{"formula": "CeGeO₄", "sg": "I4₁/a", "xc": "HSE03", "theoretical E_g^dir [eV]": 3.076}
{"formula": "wurtzite BeTe", "case": "-2.25% biaxial strain in the (0001) plane", "xc": "GW (G₀W₀@PBEsol)", "theoretical E_g^dir [eV]": 4.022, "experimental value": "unstrained BeTe (zinc blende, F-43m): smallest direct gap 4.1 eV (300 K, optical reflection)"}
{"formula": "ordered AlSe₀.₅S₀.₅", "sg": "P3m1", "case": "+1.6% biaxial strain in the (0001) plane, other dimensions held", "xc": "DFT-HSE06", "theoretical E_g^dir [eV]": 2.990}
{"formula": "C", "sg": "Cmcm", "xc": "B3LYP", "theoretical E_g^dir [eV]": 5.256, "experimental value": "C (diamond, Fd-3m): smallest direct gap 7.2 eV (298 K)"}